RbLiNpTe3 (Cmcm)
functional: r2SCAN+rVV10
occupation n_4p per Rb atom: 6.0
centroid of the occupied Rb 4p PDOS (E$_{VBM}$ = 0): -10.62 eV
occupation n_6d per Np atom: 2.4
occupation n_5f per Np atom: 4.0
centroid of the occupied Np 5f PDOS (E$_{VBM}$ = 0): -0.78 eV
occupation n_5s per Te atom: 1.7